Q: What does PET-MAD-S 1.6 (machine-learned potential) give for SrGeZnSb₂ in Cmc2₁?
A: The min. optical phonon freq. at Γ (imag. as negative) is 49.17 cm⁻¹.

Task: estimate the MACE-MPA-0 (machine-learned potential) result for SrHfS3 in R-3.
Answer: min. optical phonon freq. at Γ (imag. as negative) 62.09 cm⁻¹